* 1L-MoSi2N4/Al(110) interface: r2SCAN+rVV10 with HSE06 band edges (remark: this method failed a lab check: a barrier's change between two contacts, against spectra) n-type barrier height 0.235 eV, p-type barrier height 2.142 eV
* La on β-Ga2O3(100): r2SCAN with HSE06 band edges (remark: this method failed its lab check) n-type barrier height 0.30 eV, p-type barrier height 3.89 eV
* hexagonal Pt2Si3(0001) on anti-Ruddlesden–Popper Ca4Bi2O(001): r2SCAN+rVV10 with HSE06 band edges (remark: this method failed a lab check: a barrier's change between two metals on one substrate) n-type barrier height 0.90 eV, p-type barrier height 0.02 eV
* TaPt2 on top of SiGe(110): r2SCAN with HSE06 band edges (remark: this method failed its lab check) n-type barrier height 0.71 eV, p-type barrier height 0.32 eV
* YSn3 on top of c-BN(110): r2SCAN with HSE06 band edges (remark: this method failed its lab check) n-type barrier height 2.06 eV, p-type barrier height 3.72 eV
* cubic LaSe(100) on hexagonal CuScO2(10-10): r2SCAN+rVV10 with HSE06 band edges (remark: this method failed a lab check: a barrier's change between two metals on one substrate) n-type barrier height 1.33 eV, p-type barrier height 2.32 eV
* GaN covered by a-Al0.7Zr0.3ON0.43: r2SCAN with hybrid band edges (remark: a learned potential made the glass; this method failed a lab check: barrier for electrons) ΔEc (Al0.7Zr0.3ON0.43 relative to GaN) 1.495 eV
* Cu(001) on BN(0001) (layered boron nitride structure): r2SCAN+rVV10 with HSE06 band edges n-type barrier height 3.00 eV
* NaCl-type NdSb(100) on monoclinic Ba3P14(010): r2SCAN+rVV10 with HSE06 band edges (remark: this method failed a lab check: a barrier's change between two metals on one substrate; 4f levels left out) n-type barrier height 0.65 eV, p-type barrier height 1.79 eV
* Sc2Sb on top of SiGe(110): r2SCAN with HSE06 band edges (remark: this method failed its lab check) n-type barrier height 0.50 eV, p-type barrier height 0.54 eV
* Mo2B on top of SiGe(110): r2SCAN with HSE06 band edges (remark: this method failed its lab check) n-type barrier height 0.65 eV, p-type barrier height 0.39 eV
* Nb5Si3 on top of Si(001), with Sb segregated at the interface: r2SCAN with HSE06 band edges (remark: this method failed its lab check) n-type barrier height 0.36 eV, p-type barrier height 0.76 eV
* NiGa on CdSe(10-10): r2SCAN with HSE06 band edges (remark: this method failed a lab check: a barrier's change between two contacts on one III–V crystal; this method failed a lab check: a barrier's change between two nitrides or other such compounds on Si or Ge) n-type barrier height 0.14 eV, p-type barrier height 1.28 eV
* Mg2Er on top of AlGaN2(0001): r2SCAN with HSE06 band edges (remark: this method failed its lab check; 4f levels left out) n-type barrier height 1.91 eV, p-type barrier height 2.27 eV
* Cu3Au(111) on Ta2O5(111) (B-type pentoxide structure): r2SCAN+rVV10 with HSE06 band edges n-type barrier height 1.05 eV
* PdTe on top of ZnO(000-1): r2SCAN with HSE06 band edges (remark: this method failed its lab check) n-type barrier height 1.41 eV, p-type barrier height 1.09 eV
* I4/mmm Mn3Ga(112) on Cmc21 Mg2PN3(100): r2SCAN+rVV10 with HSE06 band edges (remark: this method failed a lab check: a barrier's change between two metals on one substrate) n-type barrier height 2.82 eV, p-type barrier height 2.33 eV
* TaPd3 on top of Ge(111): r2SCAN with HSE06 band edges (remark: this method failed its lab check) n-type barrier height 0.65 eV, p-type barrier height 0.01 eV
* cubic NiAl(110) on enargite Cu3AsS4(010): r2SCAN+rVV10 with HSE06 band edges (remark: this method failed a lab check: a barrier's change between two metals on one substrate) n-type barrier height 0.49 eV, p-type barrier height 0.48 eV
* tetragonal CuAl2(110) on tetragonal SnF4(001): r2SCAN+rVV10 with HSE06 band edges (remark: this method failed a lab check: a barrier's change between two metals on one substrate) n-type barrier height 0.16 eV, p-type barrier height 5.38 eV
* cubic LaRh2(111) on cubic HfO2(111): r2SCAN+rVV10 with HSE06 band edges (remark: this method failed a lab check: a barrier's change between two metals on one substrate) n-type barrier height 1.44 eV, p-type barrier height 3.99 eV
* Sc2Pt on top of β-Ga2O3(100): r2SCAN with HSE06 band edges (remark: this method failed its lab check) n-type barrier height 0.09 eV, p-type barrier height 4.09 eV
* monolayer SnS2 on Ag(110): r2SCAN+rVV10 with HSE06 band edges (remark: this method failed a lab check: a barrier's change between two contacts, against spectra) n-type barrier height 0.131 eV, p-type barrier height 2.333 eV
* hexagonal MgB2(0001) on wurtz-stannite Cu2HgSiS4(010): r2SCAN+rVV10 with HSE06 band edges (remark: this method failed a lab check: a barrier's change between two metals on one substrate) n-type barrier height 0.36 eV, p-type barrier height 1.28 eV
* 1L-MoS2/TiN(100) interface: r2SCAN+rVV10 with HSE06 band edges (remark: this method failed a lab check: a barrier's change between two contacts, against spectra) n-type barrier height 0.134 eV, p-type barrier height 1.944 eV
* cubic ScSb(100) on cubic GaAs(110): r2SCAN+rVV10 with HSE06 band edges (remark: this method failed a lab check: a barrier's change between two metals on one substrate) n-type barrier height 0.93 eV, p-type barrier height 0.37 eV
* hexagonal CrSb(10-11) on cubic ZnSe2(100): r2SCAN+rVV10 with HSE06 band edges (remark: this method failed a lab check: a barrier's change between two metals on one substrate) n-type barrier height 0.82 eV, p-type barrier height 0.83 eV
* hexagonal Ti2AlC(0001) on tetragonal SrMoO4(101): r2SCAN+rVV10 with HSE06 band edges (remark: this method failed a lab check: a barrier's change between two metals on one substrate) n-type barrier height 0.36 eV, p-type barrier height 4.83 eV
* AgMg(110) on AlF3(11−20): r2SCAN+rVV10 with HSE06 band edges n-type barrier height 2.30 eV
* hexagonal WC(11-20) on λ-NdBO3(100): r2SCAN+rVV10 with HSE06 band edges (remark: this method failed a lab check: a barrier's change between two metals on one substrate; 4f levels left out) n-type barrier height 2.39 eV, p-type barrier height 4.03 eV
* In on top of AlN(0001): r2SCAN with HSE06 band edges (remark: this method failed its lab check) n-type barrier height 1.95 eV, p-type barrier height 3.66 eV
* ZrGe2 on top of BeTe(110): r2SCAN with HSE06 band edges (remark: this method failed a lab check: a barrier's change between two contacts on one III–V crystal; this method failed a lab check: a barrier's change between two nitrides or other such compounds on Si or Ge) n-type barrier height 1.69 eV, p-type barrier height 0.72 eV